Crystal; Symmetry; System; Theory; Remark; Result
molybdenum trisulphide; -; 2D sheet, biaxial in-plane strain ε = +0.5%; DFT-PBEsol; -; "mean nearest-neighbor separation 2.190 Å; thickness d from the bottommost to the topmost atom 6.124 Å; shortest S nearest-neighbour distance 2.096 Å; first-shell S bond distance (max.) 2.467 Å"
PtAgCuIn intermetallic; Pmmm; -; PET-OMat-S (machine-learned potential); without LO-TO splitting; maximum zone-center phonon frequency (no LO-TO splitting) 177 cm-1